Simulation summary

Compound & Symmetry & System & Theory & Result \\
\hline
Zr$_{3}$TiC$_{2}$Sn$_{2}$ & No. 156 & neutral Zr vacancy defect (VZr) (site 2 of 3), 32-atom cell, from the pure elements & DFT (PBEsol) & formation energy 4.47 eV \\
In5Ga2As7 & P1 & neutral Ga-on-In antisite (site 5 of 5), 28-atom cell & r2SCAN meta-GGA & calculated gap between filled and empty levels 0.158 eV \\
Ca$_{2}$Ir$_{3}$NiGe$_{4}$ & No. 21 & substitutional In impurity at the Ge site (InGe) (site 1 of 3), 1 in 12 & DFT (PBEsol) & substitution energy 0.80 eV \\
SrCaInN & No. 63 & - & HSE06 hybrid DFT & density of states within about 0.2 eV of the Fermi level 0.228 states/eV per atom \\